Simulation summary

compound	symmetry	case	theory	remark	lowest antisite pair formation energy [eV]
orthorhombic Ga3O20Sb3Sn4	Cmm2, no. 35	elements: metals	LDA	-	0.07
orthorhombic AgCsS3Zr	Cmcm, no. 63	elements: metals	r²SCAN+rVV10	-	0.90
tetragonal N2SrZr	P4/nmm, no. 129	-	r2SCAN	-	2.47
orthorhombic AlBaP3Th	Cmcm, no. 63	elements: metals	r2SCAN	-	2.74
trigonal In8S7Se15W7	P-3, no. 147	-	r2SCAN	-	8.77
cubic FeInRh2	Fm-3m, no. 225	elements: metals	r2SCAN	-	0.20
tetragonal FeSbTi	P4/nmm, no. 129	-	r2SCAN	-	1.36
orthorhombic BCo2Fe	Pnma, no. 62	-	r2SCAN	-	0.19
cubic Ag3S4Ta	P-43m, no. 215	elements: metals	r2SCAN	-	3.32
tetragonal CaFe4Pt2	P4_2/mnm, no. 136	elements: metals	r2SCAN	-	1.08
rhombohedral Al2Bi2O3Sr3	R32, no. 155	elements: metals	r2SCAN	another defect is cheaper	3.88
ThAgSbO	P4/nmm	elements: metals	r2SCAN	another defect is cheaper	4.22